compound, symmetry, functional, result
alpha-Zn2BaAs2, -, r²SCAN, pressure coefficient of the band gap dE_g/dP -36.7 meV/GPa; calculated volumetric deformation potential of the energy gap 2.16 eV; calculated aV (lowest direct gap) 2.16 eV; modulus of hydrostatic compression 58.8 GPa
CeKTe2, "R-3m, No. 166", r2SCAN+rVV10, average net Bader charge per K atom 0.80 e; average net Bader charge per Ce atom 1.72 e; average net Bader charge per Te atom -1.26 e
PuLa2Tl3Te6, "C2/m, No. 12", r2SCAN+rVV10 shifted to the HSE06 gap, refractive index at 589 nm for light polarized nearly perpendicular to the ab plane 3.08; refractive index at 589 nm in a direction 8° from the a axis 3.21; refractive index along the b axis at 589 nm 3.22
K2HfAs2O8, "P-3, No. 147", r2SCAN shifted to the HSE06 gap, threshold energy for direct absorption of 1 per micrometer 6.70 eV; calculated absorption onset energy minus bandgap 0.58 eV; threshold energy for direct absorption of 10 per micrometer 6.89 eV; 589 nm absorption coefficient due to k-conserving transitions 0.00 per μm; theoretical maximum power conversion efficiency of a 0.5 μm thick solar cell from direct absorption 0.0 %
AlCuBa, "Pnma, No. 62", r²SCAN, Drude plasma energy ħΩ_p 2.41 eV; rms Fermi velocity ⟨v_F²⟩^(1/2) 3.82 ×10⁵ m/s; product of electrical resistivity ρ and carrier mean free path λ 35.4 ×10⁻¹⁶ Ω m²; lowest free-carrier plasma energy 1.64 eV; maximum plasma frequency 3.08 eV; electrical resistivity times electron mean free path (ρ·λ) for transport along the best axis 24.1 ×10⁻¹⁶ Ω m²
CuSr2O2Se, "P4/mmm, No. 123", r²SCAN, shear modulus μ 44.7 GPa; tensile modulus 113 GPa; Poisson's ratio (μ) 0.27; volumetric mass density 5.46 g cm⁻³; modulus of hydrostatic compression 77.0 GPa; Ranganathan–Ostoja-Starzewski anisotropy index 1.1
Na2CaLuF8, I-4m2, HSE06, calculated band gap in one spin channel 9.53 eV
BaSrPd2Al4, Amm2, r²SCAN, interband contribution to ε2 at 0.5 eV 53; interband contribution to ε2 at 0.75 eV 51; interband contribution to ε2 at 1 eV 31; interband contribution to ε2 at 1.25 eV 18; interband contribution to ε2 at 1.5 eV 14; interband contribution to ε2 at 2 eV 8.2
Sc9Mg5Ni4, P4/mmm, r²SCAN, interband contribution to ε2 at 0.5 eV 114; interband contribution to ε2 at 0.75 eV 47; interband contribution to ε2 at 1 eV 35; interband contribution to ε2 at 1.25 eV 26; interband contribution to ε2 at 1.5 eV 18; interband contribution to ε2 at 2 eV 14
Ca2Zn3Al, P63/mmc, r²SCAN, shear modulus μ 44.0 GPa; tensile modulus 105 GPa; Poisson's ratio (μ) 0.19; volumetric mass density 4.22 g cm⁻³; modulus of hydrostatic compression 56.4 GPa; Ranganathan–Ostoja-Starzewski anisotropy index 0.06
AlMoZr, "Imma, No. 74", r²SCAN, C_abs/V of a small sphere in water (400–700 nm) 14 μm²/μm³; C_abs/V of a small sphere in water (700–1350 nm) 3.9 μm²/μm³
Ga5Ni2Sr, "Immm, No. 71", r²SCAN, reflectance at 450 nm 47 %; reflectance at 550 nm 57 %; reflectance at 633 nm 63 %; reflectance at 650 nm 63 %
cadmium phosphate (Cd3(PO4)2), "P21/c, No. 14", r²SCAN, enthalpy of formation -2.04 eV atom⁻¹
La2Pd4AgSb3, P-4m2, r²SCAN, lanthanum 5d occupation number per atom 2.1; DOS-weighted average of E − EF over occupied La 5d states -2.38 eV; lanthanum 4f occupation number per atom 0.2; DOS-weighted average of E − EF over occupied La 4f states -1.81 eV; palladium 4d occupation number per atom 9.4; DOS-weighted average of E − EF over occupied Pd 4d states -3.27 eV
YZr2Sn, Cmcm, r²SCAN, enthalpy of formation -0.54 eV atom⁻¹
Ca2SnO4, P42/ncm, r²SCAN, volumetric mass density 4.60 g cm⁻³
PaHgTl2I6, "R3, No. 146", r2SCAN+rVV10 shifted to the HSE06 gap, threshold energy for direct absorption of 1 per micrometer 4.12 eV; calculated absorption onset energy minus bandgap 1.04 eV; threshold energy for direct absorption of 10 per micrometer 4.84 eV; 589 nm absorption coefficient due to k-conserving transitions 0.00 per μm; theoretical maximum power conversion efficiency of a 0.5 μm thick solar cell from direct absorption 0.4 %
ZrScCa2As4, "P2/m, No. 10", r²SCAN, absorptive part ε2 of the interband dielectric function averaged from 800 to 2500 nm 14
SnNiSr, "C2/m, No. 12", r²SCAN, interband contribution to ε2 at 3 eV 8.8; interband contribution to ε2 at 5 eV 5.4
InAgCaF6, "P42nm, No. 102", r²SCAN, average Bader volume of Ag 20.4 Å^3; average Bader volume of Ca 12.1 Å^3; average Bader volume of In 11.3 Å^3; average Bader volume of F 16.4 Å^3
C17H12O4, "P-1, No. 2", r2SCAN+rVV10, electron band mass 7.70 m_0
NaBa3Ir2O9, P63/mmc, r²SCAN, E_hull 0.0 meV/atom; atomization energy per atom 5.10 eV atom⁻¹; volumetric mass density 7.38 g cm⁻³; formation energy with SOC -1.976 eV atom⁻¹
Rh2GeSb, "Pmn21, No. 31", r²SCAN, absorptive part ε2 of the interband dielectric function averaged from 800 to 2500 nm 14
Sn5PTe4, Imm2, r2SCAN+rVV10, density of states at the Fermi level 0.37 per eV per atom
MnLi3Br6, "P21/c, No. 14", r2SCAN+U+rVV10, magnetization 0.19 T
GaAlP2O8, "C2, No. 5", r2SCAN shifted to the HSE06 gap, zero-frequency electronic refractive index 1.51; ε∞ 2.27; refractive index at 589 nm 1.52; long-wavelength Δn 0.010; Δn(589 nm) 0.010; Abbe number Vd 82
IrNi3Y2Si4, "P-4m2, No. 115", r²SCAN, yttrium 4d occupation number per atom 2.3; DOS-weighted average of E − EF over occupied Y 4d states -3.04 eV; nickel 3d occupation number per atom 8.9; DOS-weighted average of E − EF over occupied Ni 3d states -2.60 eV; iridium 5d occupation number per atom 8.1; DOS-weighted average of E − EF over occupied Ir 5d states -3.74 eV
SnAu2Lu2, "P42/mnm, No. 136", r²SCAN, dNN(Au–Au) 2.83 Å; distance between the nearest lutetium and gold atoms 2.87 Å; distance between the nearest gold and tin atoms 3.06 Å
Ga2Ta3N, "P4132, No. 213", r²SCAN, average net Bader charge per Ta atom 0.91 e; average net Bader charge per Ga atom -0.46 e; average net Bader charge per N atom -1.80 e
Ag2Ge3Te4, "C2/m, No. 12", r2SCAN+rVV10, enthalpy of formation 0.03 eV atom⁻¹
ZnCuRh2, "C2/m, No. 12", r²SCAN, unscreened intraband plasma energy 5.91 eV; lowest principal unscreened plasma frequency 4.35 eV; lowest plasmon energy 21.78 eV; plasmonic FOM (−Re ε/Im ε) at 633 nm 0.58; percentage of solar radiation absorbed by an opaque slab 29 %; luminous transmittance of a 10 nm thick film 22 %
LiGa(BO3)(OH)·H2O, "Cc, No. 9", HSE06, calculated smallest direct gap 6.71 eV; bandgap calculated with spin–orbit coupling (SOC) 6.48 eV